{"compound": "AlSc3Y2La2O12", "space_group": "P-4, no. 81", "method": "MACE-MPA-0 (machine-learned potential)", "remark": "doubtful: the cell and its end members may not have kept one structure", "energy of mixing from LaYAl2O6 and LaYSc2O6 in the I-42m structure [meV/atom]": 11.65}